At the r²SCAN+rVV10 level, HfCp2Me2 adsorbed on amorphous Al2O3 with 7.2 OH per nm² (0.90 intact molecules per nm²) (remark: one small patch, and a learned potential made the glass; the surface is metastable, as it has a lower form) shows a total Bader charge summed over the adsorbate atoms, net of nuclear charge of 0.01 e and a vacuum level shift upon adsorption of 0.06 eV.

According to PBEsol on r²SCAN+rVV10 geometries, a substrate-free GeO$_{2}$ film (tetragonal rutile, P42/mnm) with (101) orientation and 4 layers of cations (clean surface) (remark: not checked against measurements) has a specific surface energy (mean of both faces) of 1.60 J/m2, an E − E$_{bulk}$(rutile, P42/mnm) of 579.2 meV per cation and a magnitude of the vacuum-level offset between the two faces of 0.00 eV.

At the r²SCAN on r²SCAN+rVV10 geometries level, a surface Al atom (bonded to 6 Ru and 3 Al, and to C and Co of the adsorbate; 0.1 Å below the adsorbate-free surface's top heavy atom) beside reacted Co(CO)3(NO) (split into C2CoNO3 (on Al and Ru) and CO (on Ru)) on bare RuAl(110) surface (adsorption density 1.00 nm⁻²) (remark: other products may be lower) shows a Q$_{Bader}$ of Al (ground state) of 1.95 e and an Al Bader charge (core-hole state, incl. hole charge) of 0.54 e.

At the HISS level, an O vacancy with added NH near the interface of amorphous Al2O3 on amorphous InGaZnO4 (2.0 Å into the amorphous Al2O3 from interface 1) (remark: one site in one model; not checked against measurements) shows an E$_{b}$ (positive if bound) relative to an isolated NH radical at fixed charge +1 of 4.03 eV and an E$_{b}$ (positive if bound) relative to an isolated NH radical at fixed charge 0 of 5.44 eV.

According to rev-vdW-DF2, Ta(NH$_{2}$)Cl$_{3}$ adsorbed on the N termination of epsilon-TaN(10-11) (remark: some starts fell apart, so it may be short-lived) has a minimum adsorbate–surface Ta–N distance of 2.03 angstrom, a shortest tantalum-tantalum bond from adsorbate to surface of 2.97 angstrom, a minimum adsorbate–surface Cl–Ta distance of 2.53 angstrom, a minimum adsorbate–surface N–Ta distance of 2.17 angstrom, a r$_{max}$(Ta–Cl), adsorbate-internal bonds of 2.92 angstrom and an internal Ta-N bond length of the adsorbate of 2.15 angstrom.

At the binary-encounter-Bethe (BEB) theory on Hartree-Fock orbitals with an ωB97M-V threshold level, gaseous Pt(CO) (name: carbonylplatinum) (remark: not checked against measurements; its ionization threshold is unsure; Hartree-Fock's electronic state may differ from DFT's) shows an electron-impact TICS at 70 eV of 9.20 Å², an electron-impact TICS at 100 eV of 9.11 Å², an electron-impact TICS at 200 eV of 7.53 Å², an electron-impact TICS at 500 eV of 4.60 Å² and an electron-impact TICS at 1000 eV of 2.83 Å².

At the r²SCAN level, interstitial H in amorphous Ga-Zn oxide (Ga:Zn = 1:2) (charge +1, as a hydroxyl whose O is bonded to Zn at 1.93 Å, Zn at 2.01 Å, with the next O 2.01 Å from H) (remark: a learned potential made the glass; this method's wavenumbers just missed their lab check) shows an ω(O-H), harmonic stretch of 3631 1/cm, a R_O-H of 0.970 angstrom and a QTAIM charge of H of 0.60 e.

According to HSE06, interstitial Al in Dy2O3 [Ia-3] (remark: a lower state may be missing; this method missed its lab check on levels) has a no-phonon line energy for hole trapping by the defect in charge state +2 of 4.18 eV, a lattice relaxation energy for hole capture by the +2 charge state of 1.05 eV, an average phonon energy for hole capture in charge state +2 of 48 meV, a lower-bound Huang-Rhys factor for capture of a hole by the defect with charge +2 of 21.8, a classical barrier for nonradiative hole capture in charge state +2 of 2.34 eV and an E$_{em}$ (radiative h⁺ capture, initial charge +2) of 3.13 eV.

At the ωB97X-D3(BJ) level, the reactant complex of the gas-phase abstraction Al(CH3CH(CH3)O)(CH3)2 + OH → Al(CH3CH(CH2)O)(CH3)2 + H2O (multiplicity: doublet) shows a length of the C–H bond that is cleaved in the reaction of 1.10 angstrom, a C-H MBO (bond broken on reaction) of 0.96, an O–H distance (bond formed in the reaction) of 2.77 angstrom and an oxygen-hydrogen bond order from Mayer analysis for the bond that the reaction forms of 0.00.

According to transition-state theory with Eckart tunneling on ωB97M-V//ωB97X-D3(BJ), the protolytic elimination of H$_{2}$ from SiH$_{2}$I$_{2}$ + N$_{2}$H$_{4}$ to form SiHI$_{2}$NHNH$_{2}$ in the gas phase (remark: this method missed its lab check on rates) has a base-10 logarithm of the limiting high-pressure rate constant k$_{∞}$ in cm³ molecule⁻¹ s⁻¹ at 100 °C of -31.7, a base-10 logarithm of the limiting high-pressure rate constant k$_{∞}$ in cm³ molecule⁻¹ s⁻¹ at 200 °C of -28.3, a base-10 logarithm of the limiting high-pressure rate constant k$_{∞}$ in cm³ molecule⁻¹ s⁻¹ at 300 °C of -25.9 and a base-10 logarithm of the limiting high-pressure rate constant k$_{∞}$ in cm³ molecule⁻¹ s⁻¹ at 400 °C of -24.1.

At the RPBE ΔSCF on r²SCAN+rVV10 geometries level, a surface Si atom (bonded to 4 Ti and 2 Si, and to Si of the adsorbate; level with the adsorbate-free surface's top heavy atom) beside reacted Si2H6 (split into 2 × SiH3 (on Si and Ti)) on clean C54-TiSi$_{2}$(001) slab (adsorption density 0.64 nm⁻²) (remark: its lab check passed, but had no case like this; the thin slab distorts; the surface is metastable, as it has a lower form; other products may be lower) shows an E$_{B}$(Si 2p3/2) (E$_{F}$ = 0, calibrated to one experimental line) of 99.29 eV and a Si 2p3/2 core-level shift with respect to the substrate line of 0.22 eV.

At the HSE06 on r²SCAN geometries level, a Ga atom (neighbours O at 1.90, 1.92, 1.97, 1.98 and 1.99 Å; nearest metal Zn at 2.80 Å; 3.74 Å from the defect) at interstitial H (charge 0; as H on metal; nearest metals Zn at 1.7 Å, Ga at 2.2 Å, Ga at 2.7 Å, In at 2.9 Å and Zn at 3.2 Å) in InGaZnO$_{4}$ (amorphous, quench rate = 3 K/ps) (remark: a learned potential made the glass; this method's Ga and In couplings were 30 to 70% too small in two measured radicals; the isotropic part lacks core polarization; this form is never the stable one in HSE06) shows an isotropic hyperfine parameter for ⁶⁹Ga of -36.2 MHz, a principal value of A(⁶⁹Ga) with the smallest magnitude of -34.4 MHz, a principal value of A(⁶⁹Ga) with the second-largest magnitude of -37.1 MHz and a largest-magnitude ⁶⁹Ga A-tensor principal component of -37.1 MHz.